low-density amorphous structure of InGaZnO4 at 5.53 grams per cubic centimetre, O atom (bonded to 3 In and 1 Zn; 2.65 Å from the defect) at an O vacancy holding one H (charge +1; as H on metal; the missing O was bonded to 3 In and 1 Zn; nearest metals In at 1.8 Å, In at 2.5 Å, In at 2.8 Å, In at 2.9 Å and Zn at 3.0 Å) by DFT-r2SCAN (remark: such values missed their lab check; a learned potential made the glass; the sign means little, as η is near 1) → ¹⁷O NMR quadrupolar coupling parameter C_Q -3.09 MHz, quadrupole asymmetry parameter η 0.97